| formula | space group | system | method | remark | result |
|---|---|---|---|---|---|
| VRhO3 | R-3c | statistically disordered mixed crystal | r2SCAN+U | - | mixing energy per atom (ΔE_mix) 3.3 meV atom⁻¹; ΔH_mix/[x(1 − x)] 0.033 eV per shared site; theoretical density 6.48 g/cc; excess volume relative to Vegard's law -0.1 % |
| C7H6CuMo2N4O7 | P-1 | (0 1 1) facet, O (out of OH2) termination above 2 H (out of OH2) and N, from the bulk band edges | r2SCAN+rVV10 | - | ionization potential 7.2 eV |
| trigonal I3Sb | - | Zr atom occupying a Sb lattice site | r2SCAN+rVV10 with HSE06 band edges | - | trap level E_t − E_v (0/+1) 1.77 eV; trap depth E_c − E_t (0/+1) 0.84 eV; trap level E_t − E_v (-1/0) 1.82 eV; trap depth E_c − E_t (-1/0) 0.79 eV; trap level E_t − E_v (-2/-1) 2.01 eV; trap depth E_c − E_t (-2/-1) 0.60 eV |
| BaO2Se2SrZn2 | P3m1 | (11-20) facet, BaO2Se2SrZn2 termination above BaO2Se2SrZn2 | r2SCAN meta-GGA | - | surface formation energy 0.5 J m⁻² |
| InPd6V | P4/mmm | (1 0 1) facet, a half layer of Pd termination above PdIn | r2SCAN meta-GGA | - | work function 4.3 eV |
| zincite (OZn) | - | pair made of a Cu atom occupying a Zn lattice site and a Sn atom occupying a Zn lattice site | HSE06 hybrid DFT | - | complex binding energy ((Cu(Zn)-Sn(Zn))^{+2} formed from Cu(Zn)^{0} + Sn(Zn)^{+2}, > 0 is attractive) 0.18 eV; complex binding energy ((Cu(Zn)-Sn(Zn))^{+1} formed from Cu(Zn)^{0} + Sn(Zn)^{+1}, > 0 is attractive) 0.71 eV |
| AsBiO4 | P21/c | (0 1 0) facet, a half layer of O termination above O, BiO, As, O, O, As, BiO, O, 2 O and O, from the bulk band edges | HSE06 hybrid DFT | - | electron affinity 3.8 eV |
| C2N2S2Sr | C2/c | (1 0 0) facet, S termination above C | r2SCAN meta-GGA | - | outward relaxation of surface S atoms relative to the slab center 0.02 angstrom |
| Cl12NiSc7 | R-3 | (10-10) facet, Cl termination above Cl, Cl, a half layer of Sc, ScCl, Cl, ScCl and NiSc | r2SCAN meta-GGA | - | surface formation energy 0.2 J m⁻² |
| InMg2N4Sb | Pmn21 | vacancy on the Mg sublattice, at the chemical potentials of the host's decomposition phases | r2SCAN with HSE06 band edges | further charges may be stable | defect formation energy E^f for a mid-gap Fermi level 5.02 eV |
| ZnPtF6 | R-3 | F vacancy | r2SCAN with HSE06 band edges | - | zero-phonon energy for electron capture at a centre of charge +1 3.17 eV; relaxation energy for electron capture in charge state +1 0.95 eV; mean phonon energy of the q → q − 1 electron-capture transition with q = +1 71 meV; lower bound on the Huang–Rhys factor S for electron capture in charge state +1 13.2; configuration-coordinate crossing-point barrier for electron capture by the +1 charge state 1.30 eV; E_em (radiative e⁻ capture, initial charge +1) 2.22 eV |
| CO5Sr3 | I4/mcm | Ba atom occupying a Sr lattice site, 4a position (0, 0, 0.25), optimal growth conditions for forming this defect | r2SCAN with HSE06 band edges | further charges may be stable | defect formation energy E^f for a mid-gap Fermi level 0.45 eV |
| AsLaRh | I41md | (1 1 2) facet, As termination above La | r2SCAN meta-GGA | - | work function 3.8 eV |
| zinc-blende GeSi | - | pair made of a P atom occupying a Ge lattice site and a vacancy on the Si sublattice, ordered arrangement of the alloy atoms | HSE06 hybrid DFT | - | net spin magnetic moment m_s at defect charge +1 0 μB; net spin magnetic moment m_s at defect charge 0 1 μB; net spin magnetic moment m_s at defect charge -2 1 μB |
| GePdSc | P-62m | (11-21) facet, PdGe termination above Sc | r2SCAN meta-GGA | - | work function 4.2 eV |
| La2O11Ti4 | C2/c | (1 0 0) facet, O termination above La | r2SCAN meta-GGA | - | surface formation energy 1.0 J m⁻² |
| cubic Br6K2Pt | - | (1 1 0) facet, 2 Br termination above K2PtBr2 | r2SCAN+rVV10 | - | outward relaxation of surface Br atoms relative to the slab center -0.07 angstrom |
| orthorhombic perovskite CaF3K | - | vacancy on the F sublattice, Wyckoff site 4c, atomic coordinates 0.47, 0.25, 0.58 | r2SCAN with HSE06 band edges | - | number of unpaired spins in charge state +1 0.00; number of unpaired spins in charge state 0 1; number of unpaired spins in charge state -1 0.00 |
| BaTm6Ge7O24 | P21/m | neutral O vacancy, site 4f at 0.05 0.06 0.8, O-rich | r2SCAN meta-GGA | - | ΔE_f 3.5 eV |
| Rh5ScY4 | P4/mmm | (1 1 0) facet, Rh5ScY4 termination above Rh5ScY4 | r2SCAN meta-GGA | - | surface formation energy 1.4 J m⁻² |
| sillimanite (Al2SiO5) | Pnma | interstitial H, in the growth that favours it most | r2SCAN with HSE06 band edges | - | E_f(q = +1, E_F = E_VBM) -1.79 eV; E_f(q = 0, E_F = E_VBM) 3.57 eV; E_f(q = -1, E_F = E_VBM) 7.25 eV |
| Hf2N2Se | P63/mmc | Tb atom occupying a Hf lattice site, at the allowed chemical potentials that minimize its formation energy | r2SCAN with HSE06 band edges | - | defect formation energy E^f for a mid-gap Fermi level 0.73 eV |
| BaCuO6Se2 | C2/c | (2 0 1) facet, a half layer of Ba termination above SeO, from the bulk band edges | HSE06 hybrid DFT | - | electron affinity 2.5 eV |
| Ga7AlAs8 | F-43m | As vacancy, site 16e at 0.88 0.88 0.88 | r2SCAN with HSE06 band edges | further charges may be stable | luminescence band width at 300 K for capture of an electron by the defect with charge 0 0.35 eV |
| alpha-quartz O2Si | - | pair made of a N atom occupying an O lattice site and a Sn atom occupying a Si lattice site | HSE06 hybrid DFT | - | complex binding energy ((N(O)-Sn(Si))^{0} formed from N(O)^{0} + Sn(Si)^{0}, > 0 is attractive) 0.31 eV |
| AgCd2InSe4 | I-42m | Li atom occupying a Cd lattice site | HSE06 hybrid DFT | - | trap level E_t − E_v (-1/0) 0.07 eV; trap depth E_c − E_t (-1/0) 1.13 eV |
| α-GeTe | R3m | interstitial C, in the growth that favours it most | r2SCAN+rVV10 with HSE06 band edges | - | defect formation energy E^f for a mid-gap Fermi level 2.99 eV |
| K-phase YSiO2N | C2/c | (010) surface, ending in 4 O over Y, half a plane of Y and 2 Si, from the bulk band edges | HSE06 hybrid DFT | - | electron affinity 0.2 eV |
| CuGaSSe | I212121 | F atom occupying a S lattice site, at the allowed chemical potentials that minimize its formation energy | r2SCAN with HSE06 band edges | - | defect formation energy E^f for a mid-gap Fermi level 1.53 eV |
| wurtzite AlAs | - | Al self-interstitial | DD-RSH-CAM | further charges may be stable | trap level E_t − E_v (+1/+2) 0.57 eV; trap depth E_c − E_t (+1/+2) 1.97 eV; trap level E_t − E_v (0/+1) 2.49 eV; trap depth E_c − E_t (0/+1) 0.04 eV |
| Au2V3 | I4/mmm | dilute limit of Cr doping | r2SCAN meta-GGA | it replaces Au | enthalpy of dissolution per solute atom at saturation 0.57 eV; volume change ΔV -1.6 Å³ per solute atom; impurity moment μ_imp 3.6 μB |
| TiGa0.5Al0.5 | P4/mmm | statistically disordered mixed crystal | r2SCAN meta-GGA | - | mixing energy per atom (ΔE_mix) -0.6 meV atom⁻¹; ΔH_mix/[x(1 − x)] -0.005 eV per shared site; net spin moment m_s 0.00 μB per atom; theoretical density 5.08 g/cc; excess volume relative to Vegard's law -0.1 % |